* 180° domain wall on the (100) plane of Pca2_1 HfO2, with the tetragonal pattern reversed and the polar layers in register: GGA-PBEsol (remark: not checked against measurements) σDW 262.4 mJ/m², domain-wall migration barrier for a one-step move of the whole wall, oxygen crossing the cation plane 32.7 mJ/m², ΔP_wall, oxygen crossing the cation plane 135.6 μC/cm2